Computed values

UNi2Sn (Fm-3m), (110) surface, 9.0 Å film by DFT (LDA) -> magnetization M 0.34 μB/atom
VPt7 (I4/mmm), (100) surface, 7.8 Å film by DFT-PBEsol -> magnetization M 0.00 μB/atom
Co<sub>3</sub>Hf<sub>2</sub>Ge, (10-10) slab, approximately 9 Å thick, indexed in the ordered unit cell, with Mn on the outermost Co sites by DFT-PBEsol -> magnetization M 0.31 μB/atom
rhombohedral NiPdF<sub>2</sub> (R-3m, #166) by r2SCAN-L -> magnetization M 0.48 μB/atom
Y2Cr3FeCo2C2 (Fmmm) by DFT-r2SCAN (remark: not the ground state) -> magnetization M 1.03 μB/atom
Fe<sub>2</sub>Ge, (110) slab, film thickness ~11 Å by DFT (LDA) -> magnetization M 1.48 μB/atom
orthorhombic BiMnO<sub>4</sub> (010) surface (Cmmm, #65), 10.1 Å slab by DFT-HSE06 -> magnetization M 0.44 μB/atom
tetragonal IrBa<sub>3</sub>O<sub>7</sub> (P4/mbm, #127) by DFT-HSE06 -> magnetization M 0.09 μB/atom
orthorhombic Ni<sub>2</sub>Fe<sub>3</sub> (100) surface (Pmna, #53), 8.0 Å slab by DFT-HSE06 (remark: doubtful: the cells may be in different spin or electronic states, so their differences needn't come from the stated change) -> magnetization M 2.14 μB/atom
tetragonal Co<sub>2</sub>RuGeSi<sub>2</sub> (P4mm, #99) by DFT-PBEsol -> magnetization M 0.13 μB/atom
Fe2Co5Ge (Pbam), (100) surface, 7.3 Å film by DFT-HSE06 -> magnetization M 1.92 μB/atom
MnKF<sub>3</sub>, (100) slab, ca. 9 Å thick, outermost fluorine exchanged for hydrogen by DFT-r2SCAN -> magnetization M 1.00 μB/atom
AlCo<sub>2</sub>Ru, (110) slab, ca. 8 Å thick, outermost aluminum exchanged for titanium by DFT-r2SCAN (remark: doubtful) -> magnetization M 0.95 μB/atom
URh2Ge2 (P4/nmm), (100) surface, 8.3 Å film by rVV10 (remark: not the ground state) -> magnetization M 0.39 μB/atom
hexagonal Mn<sub>6</sub>Ge<sub>2</sub>P (10-10) surface (P-62m, #189), 21.9 Å slab by DFT-r2SCAN -> magnetization M 2.06 μB/atom
trigonal CrSeBr (P3m1, #156) by rVV10 -> magnetization M 1.00 μB/atom